Computed values

We ran PBE on InGa2N3 in P63mc and found that its atomic volume is 13.2 Å^3/atom.